Computed values

When Hg2CdZnSeTe3 in Pmm2 is calculated with r²SCAN, the frequency of the lowest Γ-point optical mode (negative values denote imaginary frequencies) is 21.83 cm^-1.
When Mg6SSe2Te3 in Pm (under biaxial strain of -2.4% in the (100) plane) is calculated with r²SCAN, the frequency of the lowest Γ-point optical mode (negative values denote imaginary frequencies) is 38.16 cm^-1, the one-third of the trace of the high-frequency dielectric tensor is 4.654 and the n∞ (orientational average) is 2.157.